Computed values

| Crystal | Space group | Theory | Result |
|---|---|---|---|
| Sr$_2$ZrGeO$_6$ | Fm$\bar{3}$m | r2SCAN with spin–orbit coupling | valence split off energy 0.018 eV; valence spin splitting 0.00 meV; valence spin splitting coefficient α 0.00 eV Å; conduction split off energy 0.079 eV; conduction spin splitting 0.00 meV |
| CsKGa2H8 | R-3 | r2SCAN with spin–orbit coupling | valence split off energy 0.075 eV; valence spin splitting 0.00 meV; valence spin splitting coefficient α 0.00 eV Å; conduction spin splitting 0.00 meV; conduction spin splitting coefficient α 0.00 eV Å |